DFT results

According to RPBE//rev-vdW-DF2, the reaction HCOOH* → CHOH* + O* on Ru(10-15) precovered with 1.8 (Cp) per nm² (1.69 nm² cell) (remark: any barrier to entering the layer is left out) has an energy of the transition state relative to the gas-phase reactant of 0.47 eV.

According to RPBE//rev-vdW-DF2, *HCOOH → *HCOO + *H on N(CH3)2*-precovered Mo(110), 4.5 N(CH3)2* nm⁻² (1.12 nm² cell) (remark: the barrier may be too high, as the path starts above the reactants' lowest state; the layer rearranges into a higher form than its reference, and a lower one may exist; any barrier to entering the layer is left out) has an energy of the transition state relative to the gas-phase reactant of 0.60 eV.